DFT results

Within r2SCAN, grain boundary diffusion of Hf along the Σ5 (210)[001] symmetric tilt grain boundary in fcc Cu (remark: this method missed its lab check) is found to have an E$_m$ of the substitutional Hf–Cu vacancy pair along [001] of 1.67 eV, an E$_m$ of the substitutional Hf–Cu vacancy pair along [1$\bar{2}$0] of 2.04 eV, a Hf interstitial(cy) migration barrier along [001] of 1.61 eV and a Hf interstitial(cy) migration barrier along [1$\bar{2}$0] of 1.61 eV.